DFT results

According to HSE06, the (110) surface of Ga1 Hf3 N1 (space group Cmcm, #63) (6.4-Å-thick slab) has a computed band gap of 0.0 eV.
At the PET-OMat-S (machine-learned potential) level, Ti$_\text{Co}^{0}$ (site 1 of 3) in Co9 Ti2 W1 (space group R3m, #160) (vs. pure elements, 36 atoms/cell) shows a formation energy of 0.3 eV.
At the PET-MAD-S 1.6 (machine-learned potential) level, Cl$_\text{S}$ (site 1 of 3) in Hf3 S8 Sr2 (space group C2/m, #12) (1 in every 16 substituted) shows a substitution energy of -0.1 eV.
At the MACE-MPA-0 (machine-learned potential) level, Cl$_\text{i}^{0}$ in Cl6 Hg1 In1 Tl1 (space group P312, #149) (vs. pure elements, 27 atoms/cell) shows a formation energy of 0.5 eV.
At the GAM level, the (100) surface of Ag1 In8 (space group I4/mmm, #139) (19.6-Å-thick slab) shows a work function of 3.8 eV.
At the r2SCAN level, As2 La4 O4 P2 Pd1 Pt3 (space group Fmm2, #42) shows a formation energy of -2.1 eV per atom.
At the r2SCAN level, a sheet of PtV2Te6 shows a lattice constant a of 3.710 Å, a lattice constant b of 19.81 Å and a height between the outermost atoms of 3.682 Å.
At the rVV10 level, As3 Cl3 S1 Se2 (space group R3, #146) shows a volume of 24 Å³ per atom.
According to PBEsol, the (110) surface of In1 Ni1 Pd1 Zn1 (space group F$\bar{4}$3m, #216) (6.5-Å-thick slab) has a work function of 4.7 eV.
At the HSE06 level, the (010) surface of Mg3 Se2 Te1 (space group Cc, #9) (6.5-Å-thick slab) shows an ionization potential of 6.4 eV.
At the vdW-DF-cx level, Ca1 Cl1 Cs1 F1 H1 (space group Pmmm, #47) (remark: doubtful: the cell and its end members may not have kept one structure) shows an energy of mixing from CsCaHF2 and CsCaHCl2 in the P4/mmm structure of 48.93 meV/atom.
According to r2SCAN, the (101) surface of Mn2FeAl3 (space group P4/mmm) (8.1 Å film) (remark: doubtful: it includes the strain energy of another functional's geometry) has a surface energy of 1.8 J/m².
At the r2SCAN level, the (100) surface of Nb4 Ti1 (space group C2/m, #12) (6.7-Å-thick slab) shows a work function of 3.6 eV.
At the PBEsol level, the (010) surface of Ir1 S1 Sb1 (space group Pca2$_1$, #29) (18.1-Å-thick slab) shows a computed band gap of 0.2 eV.
According to LDA, Va$_\text{Se}^{0}$ in S3 Se1 Sn4 Te4 (space group Cm, #8) (48-atom supercell) has a density of states within about 0.4 eV of the Fermi level of 0.335 states/eV per atom.
At the SevenNet-0 (machine-learned potential) level, Va$_\text{Fe}^{0}$ in Fe1 Mn3 Si4 (space group R3, #146) (vs. pure elements, 32 atoms/cell) shows a formation energy of 1.4 eV.
At the HSE06 level, KLaCdF6 (space group P-6) shows a volume of 14 Å³ per atom.
According to LDA, Cu$_\text{Al}^{0}$ (site 5 of 5) in Ag2 Al5 Cu5 (space group P3m1, #156) (48-atom supercell) has a density of states within about 0.4 eV of the Fermi level of 0.314 states/eV per atom.
At the r2SCAN+rVV10 level, LaY5N6 (space group C2/m) shows a volume of 15 Å³ per atom.
According to DD-r2SCANH, a neutral Sn vacancy in SnClBr (space group Pnma) (24-atom cell) has a computed widest gap near the Fermi level of 2.830 eV and a computed gap between filled and empty levels of 2.830 eV.
According to M06-SX, H$_\text{N}$ in N1 Ta1 (space group P$\bar{6}$2m, #189) (1 in every 18 substituted) has a density of states within about 0.4 eV of the Fermi level of 0.097 states/eV per atom.
At the r2SCAN level, the (0001) surface of Sr3IrN3 (space group P63/m) (10.5 Å film) shows a work function of 2.8 eV.
According to LDA, Al1 Ni2 P1 (space group P2$_1$/c, #14) (remark: doubtful: it includes the strain energy of another functional's geometry) has a formation energy of -0.6 eV per atom.
At the PBEsol level, Rh2In9 (space group P21/c) shows a density of states within about 0.4 eV of the Fermi level of 0.319 states/eV per atom.